First-principles data

C8H3BrO4Zn [P21/c]; r2SCAN+rVV10; hole eff. mass (3° from bc-plane normal) 1.5 mₑ; hole effective mass along the b axis 8.2 mₑ; effective hole mass along a direction tilted 3° from the c axis 16 mₑ
C13H10Br2FNO [P-1, triclinic]; r2SCAN+rVV10; effective hole mass along a direction tilted 10° from the c axis 10 mₑ; hole effective mass along a direction 18° from [110] 16 mₑ